Simulation summary

Within GGA-PBEsol, tetragonal rubidium cadmium zirconium oxide Rb2CdZrO4 (space group No. 82) is found to have a formation energy of -2.07 eV atom⁻¹.
Within r2SCAN+D3(BJ), trigonal HfZr2S3Se3 (space group No. 156) is found to have a formation energy of -1.73 eV atom⁻¹.
Within r²SCAN, tetragonal HfPd5Zn intermetallic (space group No. 123) is found to have a formation energy of -0.63 eV atom⁻¹.
Within r2SCAN+D3(BJ), monoclinic copper tantalum niobium oxide Cu4Ta3NbO12 (space group No. 5) is found to have a formation energy of -2.22 eV atom⁻¹.